Computed values

According to PBEsol on HSE06 geometries, a niobium-for-silicon substitution in α-quartz silica (charge 0, spin 1/2, about C2 symmetry, nucleus: O with 2 Si at 1.61 Å, 4.26 Å from the atom with the most spin, mean of 2 alike) has an isotropic ¹⁷O hyperfine coupling a of -1.30 MHz, an axial ¹⁷O hyperfine coupling b (A∥ = a + 2b) of -0.15 MHz, a quadrupole coupling eQVzz/h of ¹⁷O of -4.77 MHz and a net spin on the atom (in its Voronoi cell) of 0.001 electrons.
At the transition-state theory on r²SCAN+rVV10 level, the reaction Si-H* + Si2Cl6 → Si-Si(SiCl3)Cl2* + HCl (ligand exchange on a hydrogen-ended surface; SiCl3 = trichlorosilyl) on Si(100)-(2×1) with H-Si-Si-H surface dimers (1.18 nm² cell) (remark: not checked against measurements) shows a log10 of the rate constant of crossing the barrier in s⁻¹ (from the adsorbed state, 300 °C) of -3.0 and a log10 of the rate constant of crossing the barrier in s⁻¹ (from the adsorbed state, 400 °C) of -0.6.
At the HSE06 ΔSCF on r²SCAN+rVV10 geometries level, a surface Hf atom (bonded to 7 O, and to F of the adsorbate; 3.7 Å below the adsorbate-free surface's top heavy atom) beside intact adsorbed ClF3 on am-HfO2 with a surface OH concentration of 6.7 per nm² (coverage 0.84 per nm²) (remark: its lab check passed, but had no case like this; one small patch, and a learned potential made the glass; at best metastable, as a reacted form is lower; less sure for a transition metal in a compound) shows a core-level Hf 4f7/2 binding-energy shift (relative to the substrate's own line) of 0.60 eV.
At the GGA-PBEsol level, wurtzite GaN co-doped with Mg (8.33% of cation sites) and Ti (8.33% of cation sites) ((0001) film at 0% biaxial strain, one quasi-random Ga40Mg4Ti4N48 cell) (remark: not checked against measurements) shows an electromechanical coupling kt² of 2.5 %.
According to rev-vdW-DF2, an adlayer of RuCp on Al-terminated RuAl(100) (1.61 nm² cell) has a work function (0.6 per nm²) of 3.54 eV, a mean Bader charge per adsorbate (0.6 per nm²) of -1.85 e, a work function (1.2 per nm²) of 3.66 eV, a mean Bader charge per adsorbate (1.2 per nm²) of -1.85 e, a work function (1.9 per nm²) of 3.76 eV and a mean Bader charge per adsorbate (1.9 per nm²) of -1.84 e.
According to ωB97M-V//r²SCAN+rVV10, AlMe2Cl adsorbed on amorphous Si3N4 with 4.3 F and 4.3 NH per nm² (coverage 0.86 per nm², intact) (remark: not checked against measurements; one small patch, and a learned potential made the glass; the surface is metastable, as it has a lower form) has an adsorption energy (against half a free [AlMe2Cl]2 molecule) of -0.63 eV.
At the HISS level, substitutional F at the O site in a-InGaZnO with In:Ga:Zn = 1:3:2 (at an O site originally bonded to Ga at 1.82 Å, Ga at 1.83 Å, Zn at 1.99 Å, Fermi level at the conduction band minimum, against ½F2 and ½O2) (remark: a learned potential made the glass; not checked against measurements; one site in one model) shows a formation energy (charge +1) of 0.53 eV.
According to r²SCAN+rVV10//rev-vdW-DF2, the surface dissociation step TiNCl2* + * → TiNCl* + Cl* on N/Ti-terminated TiN(100) (remark: the same calculation in rev-vdW-DF2 missed its lab check) has an activation barrier from the adsorbed reactant of 1.57 eV.
At the detailed balance with unit sticking on optB88-vdW//rev-vdW-DF2 level, the N2 adsorbate on Ni(111) (remark: the same calculation in rev-vdW-DF2 missed its lab check on binding energies) shows a log10 of the desorption rate constant in s⁻¹ (200 °C) of 10.0, a log10 of the desorption rate constant in s⁻¹ (300 °C) of 10.9 and a log10 of the desorption rate constant in s⁻¹ (400 °C) of 11.4.
At the r²SCAN ΔSCF level, a Zn atom (neighbours O at 1.92, 1.93, 2.01 and 2.02 Å; nearest metal Zn at 2.83 Å; 2.23 Å from the defect) at interstitial H (charge +1; as a hydroxyl; nearest metals Zn at 2.2 Å, Ga at 2.4 Å, Zn at 2.4 Å, In at 2.6 Å and In at 2.8 Å) in amorphous In-Ga-Zn-O (In:Ga:Zn = 2:1:1) (remark: not checked against measurements; a learned potential made the glass; without the cell's charged background, about 0.2 eV higher per unit of positive charge) shows a core-level Zn 2p binding-energy shift (relative to its element's mean in the defect-free film) of 0.21 eV.
According to RPBE, an isolated Cu adatom on Cu(111) with 0.25 ML of Bi substituted into the surface layer (remark: the same calculation in r2SCAN+rVV10 missed its lab check on metal adatoms; the added element's arrangement is assumed) has an adsorption energy from the free atom (negative if bound) of -2.105 eV.
At the transition-state theory on rev-vdW-DF2//r²SCAN+rVV10 level, the reaction Mo(CO)6 → Mo(CO)5* + CO at a full inhibitor layer of butylphosphonic acid (bound by BuPO3H2 + OH* → PC4H10O3* + H2O; 5.4 per nm²) on amorphous Al2O3 film surface with an areal OH density of 7.2/nm² (1.11 nm² cell, gas at 10 Pa) (remark: not checked against measurements; a structure isn't fully relaxed; from a constrained structure, not a true saddle; one patch of a glass that a learned potential made; the final products' energy is unknown; the reference layer relaxed to a lower form; the slab has a lower form; with estimated vibrations) shows a log10 of the net rate per site in s⁻¹, ignoring competing reactions (150 °C) of -144.6, a log10 of the net rate per site in s⁻¹, ignoring competing reactions (250 °C) of -117.0 and a log10 of the net rate per site in s⁻¹, ignoring competing reactions (350 °C) of -98.3.
According to PBE0-D3(BJ)//ωB97X-D3(BJ), the gas-phase dissociative ionization e⁻ + WF5(NHMe) → WF4(NHMe) + F⁺ + 2 e⁻ (remark: not checked against measurements) has a thermochemical threshold energy at 0 K of 21.77 eV.
At the r²SCAN-D4//ωB97X-D3(BJ) level, the gas-phase dissociation InMe2(CH2SiMe3) → InMe2 + CH2SiMe3 (remark: not checked against measurements) shows a bond dissociation energy at 0 K of 2.50 eV.
At the RPBE on rescaled rev-vdW-DF2 geometries level, Pt-doped Ir(111) (one substitutional Pt in the topmost layer) (remark: the same calculation in rev-vdW-DF2 missed its lab check on pure metals) shows a substitution energy (Pt taken from solid Pt, Ir returned to solid Ir) of -0.34 eV and a segregation energy (from the like site 4.4 Å deep, negative if this site is favored) of -0.56 eV.
At the GGA-PBEsol level, Mo_Si-V_Si pair in tetragonal pentamolybdenum trisilicide (Mo5Si3) (I4/mcm) (remark: not checked against measurements) shows a binding energy (positive if they attract) (Si vacancy and Mo on Si's site) of 0.06 eV.
According to PBEsol ΔSCF on r²SCAN+rVV10 geometries, an N atom (bonded to 3 Si) of intact adsorbed trisilylamine on Ru(0001) slab with an ordered (2×2) overlayer of O adatoms in threefold hcp positions (¼ monolayer) (coverage 0.99 per nm²) (remark: its lab check passed, but had no case like this; at best metastable, as a reacted form is lower) has a core-level N 1s binding energy (from the Fermi level, calibrated to one measured line) of 397.99 eV.
At the transition-state theory on RPBE level, isolated Ag(ads) at step B (triangular microfacet) of Co(0001) (remark: the same calculation in r2SCAN+rVV10 missed its lab check on barriers; the prefactor is assumed, and may be tenfold off) shows a rate per path of descending the step by exchange (25 °C) of 0.47 s⁻¹, a rate per path of descending the step by exchange (100 °C) of 140 s⁻¹, a rate per path of descending the step by exchange (250 °C) of 89000 s⁻¹ and a rate per path of descending the step by exchange (400 °C) of 3.2e+06 s⁻¹.
According to r²SCAN, N-substituted o-Hf0.5Zr0.5O2 (Pca2₁, polar) with N on 6.25% of anion sites and compensating vacancies on 3.12% of O sites (stress-free, one quasi-random Hf16Zr16O58N4 cell) has a mean static permittivity (at fixed strain) of 27.6, a static permittivity along the long axis a (at fixed strain) of 21.8, a static permittivity along b (at fixed strain) of 27.8 and a static permittivity along the polar axis c (at fixed strain) of 33.1.
At the harmonic transition-state theory on optB88-vdW//rev-vdW-DF2 level, the reaction Co(CO)2(NO)* → Co(CO)2* + NO* on Co/Si-terminated CoSi2(110) (remark: the same calculation in rev-vdW-DF2 missed its lab check on barriers) shows a log10 of the forward rate constant in s⁻¹ (200 °C) of 8.5, a log10 of the forward rate constant in s⁻¹ (300 °C) of 9.3, a log10 of the forward rate constant in s⁻¹ (400 °C) of 9.9 and a log10 of the backward rate constant in s⁻¹ (300 °C, per site at unit coverages) of 7.0.
At the HSE level, O-deficient site (V_O) with added H close to the a-HfO2/a-InGaZn4O7 interface (1.8 Å into the amorphous InGaZn4O7 from interface 1) (remark: one site in one model; a lower structure may be missing; the passivant doesn't stay bonded at the defect; binding against interstitial H probably comes from the glass's unlike sites, not an attraction; not checked against measurements) shows a binding energy (positive if bound) relative to interstitial H 5.8 Å into the amorphous InGaZn4O7 (Fermi level at mid-gap of amorphous InGaZn4O7) of 0.34 eV.
At the r²SCAN+rVV10 level, Ni(CO)4 adsorbed on a bare NiAl(110) slab (coverage 1.08 per nm², intact) (remark: partly dissociated, with a bond stretched by over 18%; at best metastable, as a reacted form is lower in r2SCAN+rVV10) shows a net Bader charge on the adsorbate of -0.93 e and a work function change on adsorption of 0.18 eV.
At the CCSD(T)//ωB97X-D3(BJ) level, the oxidative addition RhCl(CO)2(g) + SiH2Cl2(g) → RhH(SiHCl2)Cl(CO)2(g) (remark: the same calculation in ωB97M-V missed its lab check on transition metals' reaction enthalpies) shows a reaction enthalpy at 298 K of -95.7 kJ/mol.
At the ωB97X-D3(BJ) level, gaseous IF4⁺ (singlet, cation of: iodine tetrafluoride) shows a shortest I-F distance (center to ligand) of 1.794 Å, a longest I-F distance (center to ligand) of 1.838 Å, a smallest F-I-F angle of 85 degrees and a largest F-I-F angle of 163 degrees.